Relaxed structures from a DFT study of SiH2(NHtBu)2 adsorbed on fluorinated bixbyite Y2O3(111), with 3.1 bridging F per nm²

They can include metastable forms and reference structures, such as a clean host or a free molecule. Learned potentials proposed many of the starting structures, and made any amorphous part.

A slab (C8F12H22N2O66SiY48), relaxed in r2SCAN+rVV10 with the first 43 atoms held:
159
Lattice="14.9658 0 0 -7.4829 12.9608 0 0 0 33" pbc="T T F"
F 4.047 0.017 5.001
F 12.923 3.493 5
F 5.474 9.456 5.006
F 0.049 6.609 5.212
F -1.782 9.61 5.212
F 1.732 9.696 5.212
O 3.622 6.319 5.573
O -3.82 6.661 5.574
O 0.197 12.935 5.573
O 10.936 0.109 5.799
O 9.258 3.16 5.781
O 2.113 3.43 5.799
O 5.593 3.358 5.781
O 7.597 6.435 5.781
O 9.4 9.412 5.8
Y -1.974 5.538 6.064
Y 3.67 8.479 6.064
Y -1.698 11.896 6.064
Y 3.773 2.04 6.223
Y 7.346 2.067 6.154
Y 11.31 2.242 6.223
Y 9.499 5.325 6.154
Y 5.602 5.561 6.154
Y 7.366 8.671 6.223
Y 0 8.637 6.348
Y 1.764 5.469 6.401
Y -3.626 8.694 6.401
Y 1.86 11.75 6.401
Y 0.272 2.369 6.498
Y -5.563 11.536 6.499
Y 5.291 12.004 6.497
O 1.866 0.789 6.745
O 13.347 1.215 6.743
O 7.237 10.947 6.746
O 5.519 0.789 7.097
O 11.52 4.381 7.097
O -0.263 4.499 7.071
O 5.409 7.783 7.095
O 3.713 10.479 7.072
O -3.451 10.934 7.072
O -1.658 7.551 7.281
O 1.77 7.746 7.28
O -0.112 10.617 7.281
O 7.576 2.317 8.3
O 5.692 5.227 8.3
O 9.158 5.396 8.295
O 11.04 1.951 8.454
O 3.65 2.414 8.466
O 7.752 8.579 8.453
O 2.034 5.152 8.62
O -4.045 8.619 8.616
O 2.006 12.154 8.612
O 0.254 2.144 8.72
O -5.744 11.66 8.723
O 5.499 12.104 8.717
Y 2.118 0.925 9.091
Y 13.095 1.368 9.084
Y 7.229 10.651 9.092
Y 5.634 1.321 9.202
Y 10.989 4.215 9.185
Y 5.817 7.404 9.184
Y 0.003 4.328 9.297
Y 7.476 4.313 9.349
Y -3.733 10.78 9.317
Y 3.732 10.797 9.298
Y 9.148 1.233 9.445
Y 9.321 7.302 9.443
Y 3.968 4.418 9.461
Y 1.87 7.286 9.516
Y -2.124 7.694 9.502
Y 0.244 10.958 9.505
O -0.249 6.493 9.892
O 1.976 9.51 9.891
O -1.725 9.908 9.85
O 12.94 3.486 9.988
O 5.473 9.454 9.983
O -3.465 12.955 10.022
O 7.229 0.077 10.181
O 11.299 6.212 10.167
O 3.924 6.68 10.176
O 5.786 3.215 10.381
O 9.279 3.404 10.371
O 7.372 6.325 10.371
O 13.18 0.89 11.31
O 1.641 1.077 11.331
O 7.591 10.973 11.313
O 9.604 0.87 11.536
O 0.27 4.151 11.525
O 9.431 7.859 11.516
O 3.772 11.123 11.511
O 3.438 4.248 11.552
O -3.982 10.629 11.592
O 1.62 7.441 11.838
O 0.235 10.709 11.816
O -1.882 7.843 11.851
Y -0.254 6.267 12.119
Y 2.181 9.629 12.135
Y -1.867 10.006 12.121
Y -1.758 3.176 12.195
Y 5.613 9.847 12.187
Y -3.986 12.89 12.222
Y 7.45 12.951 12.236
Y 3.641 6.396 12.403
Y -3.798 6.596 12.409
Y 0.263 12.951 12.429
Y 11.357 0.16 12.536
Y 9.389 3.088 12.522
Y 5.463 3.291 12.532
Y 7.609 6.566 12.52
Y 1.951 3.1 12.553
Y 9.159 9.689 12.572
O -2.106 5.215 12.804
O 4.012 8.539 12.808
O -1.892 12.332 12.815
O 7.403 2.208 12.884
O 9.373 5.283 12.882
O 5.693 5.465 12.885
O 3.783 1.947 13.038
O 11.377 2.318 13.069
O 7.262 8.665 13.05
F -0.064 2.029 13.384
F 5.748 11.895 13.394
F -5.82 11.972 13.382
F 1.955 5.176 13.595
F 2.139 12.036 13.557
F -4.236 8.482 13.733
H 0.382 8.804 13.898
H -3.495 11.944 14.412
Si -1.942 12.069 14.513
H 0.899 10.358 14.642
H -0.362 12.21 14.557
H -1.608 7.594 14.67
N -1.838 10.248 14.655
C 0.485 9.366 14.839
H -2.772 9.896 14.857
H 2.797 0.79 15.278
H 4.344 2.711 15.391
H 1.175 8.811 15.478
C -0.892 9.468 15.504
C -1.458 8.055 15.652
N 5.489 0.289 15.772
H 6.415 0.608 16.029
H -0.783 7.425 16.235
H -2.429 8.073 16.152
C 3.063 0.521 16.3
C 4.606 2.467 16.424
H -4.554 12.405 16.415
C 4.491 0.95 16.623
H 5.626 2.806 16.622
H -0.305 11.099 16.812
C -0.735 10.1 16.889
H 2.379 1.029 16.983
H 3.932 3.01 17.093
H -1.71 10.191 17.372
H -0.089 9.489 17.524
C 4.793 0.607 18.087
H -2.784 12.493 18.25
H 5.813 0.901 18.348
H 4.108 1.124 18.764

A slab (C8F12H22N2O66SiY48), relaxed in r2SCAN+rVV10 with the first 43 atoms held:
159
Lattice="14.9658 0 0 -7.4829 12.9608 0 0 0 33" pbc="T T F"
F 4.047 0.017 5.001
F 12.923 3.493 5
F 5.474 9.456 5.006
F 0.049 6.609 5.212
F -1.782 9.61 5.212
F 1.732 9.696 5.212
O 3.622 6.319 5.573
O -3.82 6.661 5.574
O 0.197 12.935 5.573
O 10.936 0.109 5.799
O 9.258 3.16 5.781
O 2.113 3.43 5.799
O 5.593 3.358 5.781
O 7.597 6.435 5.781
O 9.4 9.412 5.8
Y -1.974 5.538 6.064
Y 3.67 8.479 6.064
Y -1.698 11.896 6.064
Y 3.773 2.04 6.223
Y 7.346 2.067 6.154
Y 11.31 2.242 6.223
Y 9.499 5.325 6.154
Y 5.602 5.561 6.154
Y 7.366 8.671 6.223
Y 0 8.637 6.348
Y 1.764 5.469 6.401
Y -3.626 8.694 6.401
Y 1.86 11.75 6.401
Y 0.272 2.369 6.498
Y -5.563 11.536 6.499
Y 5.291 12.004 6.497
O 1.866 0.789 6.745
O 13.347 1.215 6.743
O 7.237 10.947 6.746
O 5.519 0.789 7.097
O 11.52 4.381 7.097
O -0.263 4.499 7.071
O 5.409 7.783 7.095
O 3.713 10.479 7.072
O -3.451 10.934 7.072
O -1.658 7.551 7.281
O 1.77 7.746 7.28
O -0.112 10.617 7.281
O 7.577 2.314 8.3
O 5.694 5.229 8.298
O 9.161 5.397 8.295
O 11.038 1.95 8.456
O 3.649 2.413 8.467
O 7.752 8.58 8.454
O 2.034 5.152 8.618
O -4.044 8.618 8.615
O 2.003 12.156 8.614
O 0.255 2.142 8.72
O -5.743 11.66 8.724
O 5.499 12.104 8.717
Y 2.119 0.924 9.093
Y 13.095 1.368 9.084
Y 7.23 10.652 9.092
Y 5.633 1.322 9.202
Y 10.989 4.213 9.185
Y 5.818 7.406 9.184
Y 0.005 4.326 9.297
Y 7.479 4.315 9.344
Y -3.732 10.779 9.316
Y 3.731 10.798 9.298
Y 9.322 7.303 9.444
Y 9.146 1.233 9.452
Y 3.968 4.42 9.457
Y 1.869 7.287 9.514
Y -2.123 7.692 9.501
Y 0.241 10.96 9.508
O -0.249 6.49 9.891
O 1.974 9.512 9.89
O -1.724 9.905 9.85
O 12.942 3.486 9.988
O 5.473 9.456 9.983
O -3.462 12.953 10.027
O 7.222 0.079 10.192
O 11.298 6.211 10.167
O 3.925 6.683 10.171
O 5.788 3.22 10.372
O 9.279 3.403 10.372
O 7.373 6.325 10.37
O 13.178 0.889 11.31
O 1.644 1.074 11.333
O 7.593 10.973 11.314
O 9.595 0.868 11.544
O 0.275 4.147 11.525
O 3.437 4.256 11.546
O 9.432 7.859 11.518
O 3.77 11.125 11.511
O -3.981 10.626 11.589
O 1.621 7.44 11.834
O -1.881 7.838 11.847
O 0.23 10.713 11.817
Y -0.251 6.264 12.117
Y 2.18 9.63 12.133
Y -1.869 9.998 12.122
Y -1.755 3.173 12.195
Y 5.613 9.849 12.187
Y -3.978 12.887 12.226
Y 7.45 12.951 12.235
Y 3.641 6.399 12.4
Y -3.797 6.593 12.408
Y 0.252 12.951 12.444
Y 11.353 0.16 12.538
Y 9.388 3.087 12.523
Y 5.47 3.299 12.518
Y 7.611 6.569 12.519
Y 1.96 3.096 12.55
Y 9.163 9.69 12.575
O -2.104 5.212 12.802
O 4.011 8.542 12.807
O 7.399 2.208 12.884
O 9.373 5.282 12.882
O 5.693 5.474 12.884
O -1.9 12.31 12.869
O 3.807 1.949 13.002
O 11.376 2.319 13.067
O 7.264 8.668 13.052
F -0.061 2.028 13.383
F 5.746 11.896 13.394
F -5.82 11.975 13.382
F 1.962 5.173 13.595
F 2.132 12.04 13.562
F -4.224 8.48 13.73
H 0.427 8.784 13.836
H -3.512 11.828 14.434
H -1.541 7.534 14.599
H 0.931 10.333 14.606
Si -1.951 11.996 14.56
H -0.381 12.222 14.616
N -1.797 10.178 14.658
C 0.539 9.328 14.786
H -2.723 9.802 14.857
H 2.636 0.438 15.356
H 1.25 8.771 15.4
H 3.45 1.995 15.529
C -0.827 9.39 15.474
C -1.372 7.966 15.591
N 5.379 0.131 15.888
C 3.096 1.119 16.074
H -0.677 7.326 16.139
H -2.331 7.956 16.114
H 6.258 0.488 16.234
C 4.263 0.443 16.801
H 2.331 1.421 16.794
H -0.264 10.997 16.821
H -4.062 11.405 16.755
C -0.653 9.98 16.875
H 5.151 2.331 17.389
H -1.613 10.01 17.39
H 0.037 9.373 17.465
C -3.732 12.137 17.495
C 4.8 1.409 17.857
H -2.942 11.688 18.1
H -4.578 12.364 18.149
H 5.633 0.957 18.403
H 4.022 1.665 18.579

A slab (C8F12H22N2O66SiY48), relaxed in r2SCAN+rVV10 with the first 43 atoms held:
159
Lattice="14.9658 0 0 -7.4829 12.9608 0 0 0 33" pbc="T T F"
F 4.047 0.017 5.001
F 12.923 3.493 5
F 5.474 9.456 5.006
F 0.049 6.609 5.212
F -1.782 9.61 5.212
F 1.732 9.696 5.212
O 3.622 6.319 5.573
O -3.82 6.661 5.574
O 0.197 12.935 5.573
O 10.936 0.109 5.799
O 9.258 3.16 5.781
O 2.113 3.43 5.799
O 5.593 3.358 5.781
O 7.597 6.435 5.781
O 9.4 9.412 5.8
Y -1.974 5.538 6.064
Y 3.67 8.479 6.064
Y -1.698 11.896 6.064
Y 3.773 2.04 6.223
Y 7.346 2.067 6.154
Y 11.31 2.242 6.223
Y 9.499 5.325 6.154
Y 5.602 5.561 6.154
Y 7.366 8.671 6.223
Y 0 8.637 6.348
Y 1.764 5.469 6.401
Y -3.626 8.694 6.401
Y 1.86 11.75 6.401
Y 0.272 2.369 6.498
Y -5.563 11.536 6.499
Y 5.291 12.004 6.497
O 1.866 0.789 6.745
O 13.347 1.215 6.743
O 7.237 10.947 6.746
O 5.519 0.789 7.097
O 11.52 4.381 7.097
O -0.263 4.499 7.071
O 5.409 7.783 7.095
O 3.713 10.479 7.072
O -3.451 10.934 7.072
O -1.658 7.551 7.281
O 1.77 7.746 7.28
O -0.112 10.617 7.281
O 7.577 2.315 8.3
O 5.694 5.229 8.298
O 9.161 5.398 8.295
O 11.039 1.95 8.455
O 3.649 2.414 8.467
O 7.753 8.58 8.454
O 2.034 5.152 8.618
O -4.044 8.619 8.616
O 2.004 12.156 8.613
O 0.255 2.142 8.72
O -5.743 11.66 8.724
O 5.499 12.104 8.717
Y 2.119 0.924 9.093
Y 13.095 1.368 9.085
Y 7.23 10.652 9.093
Y 5.633 1.323 9.202
Y 10.99 4.213 9.185
Y 5.818 7.406 9.184
Y 0.005 4.326 9.297
Y 7.479 4.315 9.345
Y -3.732 10.78 9.317
Y 3.731 10.798 9.298
Y 9.322 7.303 9.444
Y 9.146 1.233 9.451
Y 3.968 4.421 9.456
Y 1.869 7.287 9.514
Y -2.123 7.692 9.501
Y 0.242 10.96 9.507
O -0.248 6.491 9.891
O 1.974 9.512 9.89
O -1.725 9.906 9.851
O 12.942 3.486 9.988
O 5.473 9.456 9.983
O -3.462 12.953 10.027
O 7.222 0.079 10.191
O 11.298 6.211 10.167
O 3.925 6.683 10.171
O 5.788 3.22 10.372
O 9.279 3.403 10.372
O 7.373 6.325 10.37
O 13.18 0.889 11.31
O 1.644 1.075 11.333
O 7.594 10.974 11.314
O 9.596 0.868 11.544
O 0.275 4.148 11.524
O 3.437 4.257 11.546
O 9.433 7.86 11.518
O 3.771 11.125 11.511
O -3.981 10.628 11.591
O 1.621 7.441 11.834
O -1.881 7.839 11.848
O 0.23 10.713 11.817
Y -0.251 6.264 12.117
Y 2.181 9.631 12.134
Y -1.869 9.999 12.123
Y -1.755 3.174 12.195
Y 5.614 9.849 12.187
Y -3.979 12.888 12.226
Y 7.451 12.951 12.236
Y 3.641 6.399 12.4
Y -3.796 6.593 12.408
Y 0.253 12.951 12.442
Y 11.354 0.16 12.537
Y 1.959 3.098 12.549
Y 9.389 3.087 12.523
Y 5.47 3.3 12.518
Y 7.611 6.569 12.519
Y 9.163 9.69 12.574
O -2.104 5.212 12.802
O 4.011 8.543 12.807
O 7.4 2.209 12.883
O 9.374 5.282 12.882
O 5.694 5.474 12.884
O -1.9 12.312 12.866
O 3.806 1.951 13.002
O 11.377 2.318 13.067
O 7.264 8.668 13.051
F -0.061 2.029 13.383
F 5.747 11.896 13.394
F -5.818 11.975 13.383
F 1.961 5.174 13.595
F 2.135 12.037 13.56
F -4.223 8.481 13.73
H 0.419 8.783 13.837
H -3.504 11.844 14.45
H -1.552 7.54 14.609
H 0.931 10.329 14.606
Si -1.943 12.006 14.557
H -0.37 12.215 14.602
N -1.798 10.186 14.661
C 0.535 9.326 14.787
H -2.725 9.815 14.863
H 2.639 0.348 15.428
H 1.243 8.765 15.401
H 3.408 1.937 15.457
C -0.83 9.396 15.477
C -1.381 7.975 15.6
N 5.414 0.166 15.868
C 3.105 1.092 16.076
H -0.689 7.334 16.15
H -2.341 7.971 16.122
H 6.306 0.501 16.203
C 4.322 0.509 16.8
H 2.362 1.421 16.806
H -0.257 11.005 16.817
C -0.652 9.99 16.875
H -3.938 11.45 16.928
H 5.172 2.46 17.207
H -1.612 10.028 17.391
H 0.036 9.381 17.468
C -3.598 12.239 17.603
C 4.866 1.568 17.759
H -2.766 11.854 18.194
H 5.732 1.184 18.305
H -4.419 12.485 18.281
H 4.108 1.857 18.488

A slab (C8F12H22N2O66SiY48), relaxed in r2SCAN+rVV10 with the first 43 atoms held:
159
Lattice="14.9658 0 0 -7.4829 12.9608 0 0 0 33" pbc="T T F"
F 4.047 0.017 5.001
F 12.923 3.493 5
F 5.474 9.456 5.006
F 0.049 6.609 5.212
F -1.782 9.61 5.212
F 1.732 9.696 5.212
O 3.622 6.319 5.573
O -3.82 6.661 5.574
O 0.197 12.935 5.573
O 10.936 0.109 5.799
O 9.258 3.16 5.781
O 2.113 3.43 5.799
O 5.593 3.358 5.781
O 7.597 6.435 5.781
O 9.4 9.412 5.8
Y -1.974 5.538 6.064
Y 3.67 8.479 6.064
Y -1.698 11.896 6.064
Y 3.773 2.04 6.223
Y 7.346 2.067 6.154
Y 11.31 2.242 6.223
Y 9.499 5.325 6.154
Y 5.602 5.561 6.154
Y 7.366 8.671 6.223
Y 0 8.637 6.348
Y 1.764 5.469 6.401
Y -3.626 8.694 6.401
Y 1.86 11.75 6.401
Y 0.272 2.369 6.498
Y -5.563 11.536 6.499
Y 5.291 12.004 6.497
O 1.866 0.789 6.745
O 13.347 1.215 6.743
O 7.237 10.947 6.746
O 5.519 0.789 7.097
O 11.52 4.381 7.097
O -0.263 4.499 7.071
O 5.409 7.783 7.095
O 3.713 10.479 7.072
O -3.451 10.934 7.072
O -1.658 7.551 7.281
O 1.77 7.746 7.28
O -0.112 10.617 7.281
O 7.581 2.32 8.293
O 5.707 5.229 8.291
O 9.162 5.401 8.293
O 11.048 1.952 8.452
O 3.653 2.41 8.453
O 7.749 8.589 8.454
O 2.032 5.138 8.611
O -4.042 8.631 8.618
O 2.009 12.14 8.617
O 0.252 2.145 8.723
O -5.743 11.664 8.725
O 5.488 12.103 8.725
Y 2.12 0.929 9.096
Y 13.098 1.367 9.095
Y 7.229 10.661 9.088
Y 5.64 1.326 9.183
Y 10.994 4.217 9.184
Y 5.814 7.409 9.184
Y 0.006 4.327 9.307
Y 7.483 4.317 9.346
Y -3.725 10.791 9.316
Y 3.718 10.798 9.322
Y 9.158 1.231 9.425
Y 3.977 4.409 9.431
Y 9.318 7.308 9.434
Y 1.877 7.261 9.502
Y -2.13 7.712 9.507
Y 0.259 10.932 9.523
O -0.259 6.501 9.878
O 1.972 9.481 9.89
O -1.717 9.935 9.899
O 4.032 0.005 10.002
O 12.946 3.489 9.997
O 5.469 9.473 9.987
O 3.935 6.653 10.143
O 7.227 0.061 10.15
O 11.292 6.217 10.155
O 5.794 3.212 10.364
O 9.282 3.405 10.364
O 7.37 6.331 10.366
O 13.189 0.891 11.327
O 1.66 1.096 11.327
O 7.601 10.985 11.317
O 9.597 0.864 11.498
O 3.452 4.211 11.513
O 9.415 7.862 11.508
O 0.278 4.178 11.551
O -3.996 10.64 11.574
O 3.71 11.106 11.599
O 1.657 7.347 11.819
O -1.925 7.848 11.817
O 0.282 10.681 11.919
Y -0.296 6.306 12.102
Y 0.002 0.006 12.243
Y -1.747 3.183 12.202
Y 2.19 9.498 12.165
Y 5.624 9.864 12.181
Y -1.892 10.052 12.165
Y -3.862 12.898 12.203
Y 7.625 0.026 12.365
Y 3.669 6.334 12.377
Y -3.803 6.6 12.387
Y 9.378 3.085 12.512
Y 5.459 3.297 12.514
Y 7.609 6.58 12.514
Y 9.157 9.706 12.538
Y 11.315 0.188 12.554
Y 1.973 3.087 12.56
O 4.085 8.467 12.738
O -2.117 5.222 12.807
O -1.888 12.239 12.803
O 7.379 2.221 12.867
O 9.361 5.285 12.875
O 5.714 5.453 12.883
O 3.807 1.952 13.084
O 11.37 2.339 13.058
O 7.269 8.686 13.067
F -0.05 2.033 13.397
F 5.771 11.922 13.391
F -5.717 11.997 13.391
F 2.139 5.093 13.675
H -0.032 8.287 13.699
F -4.177 8.525 13.667
F 1.944 12.518 13.801
H -1.16 11.119 14.436
H 4.268 10.222 14.589
H 1.61 10.894 14.627
H -3.916 10.731 14.733
N 1.65 9.886 14.819
Si 0.076 9.149 14.921
N -1.297 10.202 14.874
H 3.565 7.936 14.965
H -3.053 12.218 15.183
C -3.4 11.247 15.543
C 3.886 10.508 15.568
H 3.627 11.569 15.56
H -3.235 8.51 15.688
C 3.073 8.179 15.908
C 2.672 9.651 15.902
C -2.235 10.393 16.034
H 2.214 7.521 16.053
H -0.008 8.23 16.071
H 4.682 10.351 16.298
H -4.115 11.411 16.351
C -2.766 9.046 16.513
H 3.776 7.99 16.722
H -1.11 12.074 16.827
H -1.98 8.429 16.95
C -1.517 11.12 17.172
H -3.517 9.213 17.288
C 2.13 10.067 17.27
H 1.783 11.103 17.25
H 1.305 9.426 17.585
H -0.697 10.517 17.564
H 2.915 9.985 18.025
H -2.208 11.322 17.993

The free adsorbate (C8H22N2Si), relaxed in r2SCAN+rVV10:
33
C8H22N2Si
Si 0.05 0.36 -1.643
H -1.17 0.642 -2.448
H 1.273 0.538 -2.465
C -1.181 3.427 -0.057
C -0.667 2.111 0.538
C -1.841 1.159 0.753
C 0.02 2.385 1.876
N 0.306 1.491 -0.373
H -1.897 3.913 0.611
H -0.351 4.119 -0.225
H -1.669 3.244 -1.015
H -1.504 0.212 1.175
H -2.562 1.608 1.438
H -2.36 0.954 -0.187
H -0.664 2.867 2.577
H 0.88 3.046 1.737
H 0.377 1.453 2.319
H 1.132 2.064 -0.477
C 2.14 -1.774 -0.632
C 0.681 -2.169 -0.417
C 0.345 -2.075 1.076
C 0.462 -3.602 -0.902
N -0.182 -1.278 -1.201
H 2.406 -1.832 -1.689
H 2.325 -0.755 -0.283
H 2.794 -2.443 -0.071
H 0.516 -1.058 1.434
H -0.704 -2.328 1.249
H 0.961 -2.76 1.665
H 0.711 -3.687 -1.961
H -0.583 -3.895 -0.772
H 1.079 -4.304 -0.338
H -1.123 -1.634 -1.288
